Simulation summary

r²SCAN+rVV10 run on ClF3 adsorbed on a free monolayer of h-BN, coverage 0.74 per nm², intact finished: shortest non-bonded adsorbate Cl to surface N distance = 2.69 Å, largest Cl-F bond length change upon adsorption = 0.030 Å